Computed values

When a neutral Pb antisite on the Se site (Pb_Se) (site 1 of 4) in SnPb₆Se₇ (C2/m) (supercell of 42 atoms) is calculated with r²SCAN, the calculated energy gap between occupied and unoccupied states is 0.018 eV.
When Sn incorporated on the Ta sublattice (Sn_Ta) (site 3 of 4) in VNb₂Ta₄C₇ (R3m) (Sn doping level: 25%) is calculated with HISS, the DOS within ~0.4 eV of EF is 0.205 states/eV per atom.
When a neutral Au vacancy (V_Au) in AuK₃Se₂ (R3̄c) (supercell of 24 atoms) is calculated with HSE, the average outward displacement of the defect's nearest neighbors is -0.238 Å and the maximum atomic displacement in the host lattice is 0.238 Å.
We ran r²SCAN on WMnFeAl (F-43m) and found that its unit-cell parameter a is 5.817 Å.
We ran GGA-PBEsol on a neutral Ru antisite on the W site (Ru_W) in Ru₅Mo₂W (Fmm2) (supercell of 32 atoms) and found that its DOS within ~0.4 eV of EF is 0.890 states/eV per atom.
We ran BEEF-vdW on HfSe₃ (P2₁/m) and found that its calculated maximum bandgap in the neighbourhood of the Fermi energy is 0.363 eV and its calculated energy gap between occupied and unoccupied states is 0.363 eV. Measurements on HfSe3 (P21/m) find an optical gap of 1.02 eV (ZrSe3 type, diffuse reflectance spectroscopy).
When WHfSi₂C₄ (P3m1) is calculated with optB88-vdW, the DOS within ~0.4 eV of EF is 0.353 states/eV per atom.
When a (110) film of Sc2RuIr (about 9 Å thick, with Co for the outermost Ir) is calculated with r²SCAN, the net magnetization is 0.3 Bohr magnetons per atom.